[r²SCAN] low-density a-InGaZnO4 (ρ = 4.75 g/cm³), In atom (neighbours O at 2.02, 2.03, 2.09 and 2.11 Å; nearest metal Zn at 2.97 Å; 2.18 Å from the defect) at an O vacancy (charge +2; the missing O was bonded to 2 In and 1 Zn; nearest metals In at 2.2 Å, Zn at 2.3 Å, In at 2.4 Å, Ga at 3.2 Å and In at 3.5 Å) (remark: not checked against measurements; a learned potential made the glass; includes a lasting rearrangement of the glass; without the cell's charged background, about 0.2 eV higher per unit of positive charge; with the core hole its sign may differ): In 1s XPS binding energy shift (initial-state approximation) referenced to the mean of all In sites in the defect-free film = 0.61 eV, ΔEB(In 1s, initial state) with respect to the same site in the defect-free cell = 0.80 eV